Computed values

When Rh2IrPtAl4 in P4/mmm is calculated with DFT (r2SCAN), the magnetic moment is 0.00 μB/atom.
We ran DFT (r2SCAN) on KAg2As in I41/amd and found that its crystallographic density D_x is 4.29 g/cm3, its decomposition energy (negative if stable) is 165 meV/atom and its cohesive energy per atom is 2.51 eV/atom.
When SrSbAs2 in C2/m is calculated with DFT (r2SCAN), the magnetic moment is 0.00 μB/atom.
We ran DFT (r2SCAN) on Ca3Ni5Ga in I212121 and found that its crystallographic density D_x is 5.69 g/cm3, its decomposition energy (negative if stable) is 17 meV/atom, its cohesive energy per atom is 3.82 eV/atom and its total density of states (TDOS) at E_F is 0.45 per eV per atom.
When Pb2BrCl3 in Pmc21 is calculated with DD-RSH-CAM with spin-orbit coupling, the calculated DD-RSH-CAM minimum direct gap minus fundamental gap is 0.12 eV.
When GdTl8Ge in Cmcm is calculated with DFT (r2SCAN), the E_form is -0.15 eV/atom.
We ran r²SCAN+U+rVV10 on K2NiF4-type K2FeF4 and found that its highest magnetic moment on any atom is 3.44 Bohr magnetons, its saturation magnetization is 0.00 T and its ferromagnetic stabilization energy relative to the lowest competing magnetic order is -30 meV per magnetic atom.
When Ca2CuZn2P3 in P63/mmc is calculated with DFT (r2SCAN), the E_form is -0.91 eV/atom.
When MgIrBi in F-43m is calculated with DFT (r2SCAN), the E_form is -0.19 eV/atom.
When SrSc2ThO6 in Pmn21 is calculated with DFT (r2SCAN), the volume per atom is 13.2 Å³/atom.
When Fe2O3 in P-1 is calculated with DFT (r2SCAN), the crystallographic density D_x is 4.91 g/cm3, the decomposition energy (negative if stable) is 72 meV/atom and the cohesive energy per atom is 5.19 eV/atom. When Fe2O3 (R-3c) is measured, the cohesive energy is 4.98 eV per atom. When Fe2O3 (rhombohedral, R-3c) is measured, the density is 5.2749 g/cm³ (300 K).
When MnCrO2(OH)2 in Pc is calculated with r²SCAN+U, the crystallographic density D_x is 3.88 g/cm3.
When ThPtSn in F-43m is calculated with DFT (r2SCAN), the G-modulus is 46 GPa and the elastic modulus is 122 GPa.
We ran DFT (r2SCAN) on Na3Mg3As2P in P4/nmm and found that its magnetic moment is 0.00 μB/atom.
We ran hybrid DFT (HSE06) on TlNbWO6 in Ima2 and found that its calculated direct gap E_g^dir is 4.46 eV, its crystallographic density D_x is 6.82 g/cm3 and its decomposition energy (negative if stable) is -17 meV/atom.
We ran DFT (r2SCAN) on AgMnCl3 in R3c and found that its highest magnetic moment on any atom is 4.41 Bohr magnetons, its saturation magnetization is 0.00 T and its ferromagnetic stabilization energy relative to the lowest competing magnetic order is -48 meV per magnetic atom.